Calculated properties

crystal, space group, case, theory, γ_surf [J m⁻²]
monoclinic ZnAs2Cl2(001) surface, No. 10, -, r2SCAN+rVV10, 0.11
monoclinic Sr2CaGe2N2(20-1) surface, No. 11, -, r2SCAN, 0.76
tetragonal ErFeC(211) surface, No. 131, -, r2SCAN, 2.00
cubic MoRuGe(311) surface, No. 216, -, r2SCAN+rVV10, 2.51
NaAg3Bi2Ni4V6O24, P-1, (3-10) surface, r2SCAN+U, 0.59
CsPbF3, P4mm, (001) surface, r2SCAN+rVV10, 0.17
tetragonal CaTiPd2Bi2(103) surface, No. 122, -, r2SCAN, 0.98
monoclinic CsRbZrTe3(100) surface, No. 14, -, r2SCAN, 0.16
rhombohedral SnTe4(01-15) surface, No. 166, -, r2SCAN+rVV10, 0.28
stannite-type CuZn2GaS4(102) surface, -, -, r2SCAN, 0.59
monoclinic Rb2MgGeTe4(10-1) surface, No. 15, -, r2SCAN+rVV10, 0.25
orthorhombic CaCuNiO4(111) surface, No. 62, -, r2SCAN, 1.35